First-principles data

compound & symmetry & theory & result \\
\hline
SrNi$_2$S$_3$ & P4$_1$2$_1$2, No. 92 & r²SCAN & hull distance 83 meV atom⁻¹; atomization energy per atom 4.39 eV per atom; mass per unit volume 4.15 g cm⁻³ \\
VCrSi$_4$ & P2, No. 3 & r²SCAN & density of states at the Fermi level 0.28 per eV per atom \\
Hf$_4$MoIn$_3$ & P4/mmm, No. 123 & r²SCAN & formation energy from the elements -0.21 eV per atom \\
RbMnAs & P4/nmm, No. 129 & r2SCAN+rVV10 & average electron effective mass 0.31 m_e \\